First-principles data

At the r2SCAN level, Ni3Sn4 (C2/m) (Ni3Sn4-type structure, axes b < c < a, β = 105°, in tension along [001], other stresses relaxed) shows a minimum eigenvalue of the acoustic tensor at 8.8% tensile strain of 8.9 GPa. According to r2SCAN, SiO2 (P3_121) (α-quartz structure, in compression along [0001], other stresses relaxed) has an effective elastic modulus of the slowest sound wave at a compressive strain of 12% of 1.1 GPa. At the r2SCAN level, CoAl (Pm-3m) (under a constant hydrostatic tension of 2 GPa, in shear on (110) along [001], other stresses relaxed, stress and strain counted from the hydrostatic state) (remark: run without spin, though a magnetic state lies lower at the highest stress) shows a ρv² of the slowest elastic wave under 24.5% shear strain of 6.8 GPa. At the r2SCAN level, ZrAl3 (I4/mmm) (D023 structure, in tension along [001], other stresses relaxed) (remark: past the first instability in r2SCAN) shows a minimum eigenvalue of the acoustic tensor at 15% tensile strain of 33.6 GPa. According to r2SCAN, Pt2Si (I4/mmm) (in shear on (011) along [100], other stresses relaxed) has a ρv² of the slowest elastic wave under 8.3% shear strain of 17.7 GPa. At the r2SCAN level, NbC (Fm-3m) (in tension along [111], other stresses relaxed) shows a minimum eigenvalue of the acoustic tensor at 10% tensile strain of 123.5 GPa. According to r2SCAN, Ag (Fm-3m) (in shear on (111) along [-1-12], other stresses relaxed) (remark: past the first instability in r2SCAN) has a ρv² of the slowest elastic wave under 14% shear strain of -1.6 GPa and a ρv² of the slowest elastic wave under 21% shear strain of -6.8 GPa. According to r2SCAN, La2O3 (P-3m1) (A-type structure, in tension along [2-1-10], other stresses relaxed) has a minimum eigenvalue of the acoustic tensor at 5% tensile strain of 12.7 GPa. At the r2SCAN level, HfO2 (Pca2_1) (polar orthorhombic structure, axes b < c < a, in shear on (001) along [010], other stresses relaxed) shows a ρv² of the slowest elastic wave under 10.5% shear strain of 48.3 GPa. At the r2SCAN level, RhSi (P2_13) (B20 structure, in tension along [111], other stresses relaxed) shows a minimum eigenvalue of the acoustic tensor at 12.5% tensile strain of 9.9 GPa. At the r2SCAN level, W (Pm-3n) (A15 structure, in tension along [110], other stresses relaxed) shows a minimum eigenvalue of the acoustic tensor at 10% tensile strain of 73.2 GPa and a minimum eigenvalue of the acoustic tensor at 15% tensile strain of 53.4 GPa. At the r2SCAN level, ZrN (Fm-3m) (under a constant hydrostatic pressure of 4 GPa, in tension along [111], other stresses relaxed, stress and strain counted from the hydrostatic state) (remark: past the first instability in r2SCAN) shows a minimum eigenvalue of the acoustic tensor at 22.5% tensile strain of -8.4 GPa, a minimum eigenvalue of the acoustic tensor at 25% tensile strain of -34.1 GPa and a minimum eigenvalue of the acoustic tensor at 37.5% tensile strain of -127.5 GPa. At the r2SCAN level, Ru (Fm-3m) (in tension along [210], other stresses relaxed) (remark: past the first instability in r2SCAN) shows a minimum eigenvalue of the acoustic tensor at 7.5% tensile strain of 115.0 GPa, a minimum eigenvalue of the acoustic tensor at 10% tensile strain of 99.2 GPa and a minimum eigenvalue of the acoustic tensor at 15% tensile strain of 31.3 GPa.